Simulation summary

Sc3PdGe3 in C2/m, monoclinic, (001) slab, 12.3 Å slab by MACE-MPA-0 (machine-learned potential) => surface energy σ 1.20 J/m2
Cs2RbAsF6 in Fm-3m, cubic, lead incorporated on the arsenic sublattice (PbAs), 1-in-4 replacement by LDA (remark: doubtful: the moment doesn't fit the electron count, so bands are partly filled on this k-mesh) => net spin magnetization integrated over the cell 0.751 μ_B, largest atomic spin magnetic moment 0.462 μ_B
BeZn4Te5 in R3m, Ga substituting for Zn (site 3 of 4), 1 in 16 by PBEsol (remark: doubtful: the moment doesn't fit the electron count, so bands are partly filled on this k-mesh) => calculated widest band gap in the vicinity of the Fermi level 0.806 eV, calculated occupied-unoccupied gap 0.000 eV
Zr2Ti2VC5 in R-3m, rhombohedral, neutral vacancy on the titanium sublattice (v(Ti)), cell size N_atoms = 40 by PBEsol => DOS within ~0.4 eV of EF 0.299 states/eV per atom
Zr3W3Al2C4 in P3m1, trigonal, tantalum incorporated on the zirconium sublattice (TaZr) (site 2 of 3), 1-in-12 replacement by HSE06 => DOS within ~0.4 eV of EF 0.325 states/eV per atom
Ca2Pd4SnSi3 in P-4m2, tetragonal, germanium incorporated on the silicon sublattice (GeSi) (5-fold site), 1-in-12 replacement by PBEsol => substitution energy E_sub 0.23 eV
fluorite-type PtSn2 by r2SCAN-L => DOS within ~0.4 eV of EF 0.352 states/eV per atom
B2 rhodium aluminide, Bi-for-Al substitution, 1 in 16 by r2SCAN+rVV10 => substitution energy E_sub 4.98 eV